Simulation summary

a shorted capacitor of polar (Pca21) HfO2 (001) between Mo(110) electrodes, 8 cation planes thick, bcc Mo strained to fit the film, abrupt single-domain model, polarization counted from cubic fluorite, with 1/2 O removed for each outermost cation at its top interface, polarized away from the top interface, at the interface that the polarization points toward by r2SCAN+rVV10 (remark: not checked against measurements) => 2D density of O(film)···Mo(electrode) close contacts 8.9 per nm², min. contact length (film O to electrode Mo) 2.07 Å, mean separation of film O and electrode Mo atoms in contact across the interface 2.14 Å, 2D density of Hf(film)···Mo(electrode) close contacts 28.0 per nm², min. contact length (film Hf to electrode Mo) 2.81 Å, mean separation of film Hf and electrode Mo atoms in contact across the interface 3.22 Å